Stillinger-Weber (force field) predicts that CdHg2STe2 (P3m1) has a Voigt–Reuss–Hill shear modulus of 18.50 GPa, a Hill-averaged Young's modulus of 49.25 GPa, a c11 of 75.98 GPa, a c12 of 37.30 GPa, a c13 of 33.09 GPa and a c33 of 78.42 GPa.
PBE+D3(BJ) gives γ-CuI (F-43m) an E − EWZ of -3.02 meV atom⁻¹.
PET-OMat-S (machine-learned potential) gives ordered Hf0.4Zr0.2Ti0.4N (Cm) ((010) plane strained biaxially by +1.2%) an E_strained − E_unstrained of 5.109 meV atom⁻¹ and a direction-averaged in-plane stress σip (positive for tension) of 5.989 GPa.
mBJ gives ordered In0.5Ga0.5S (I222) an electron band mass of 0.38 m0.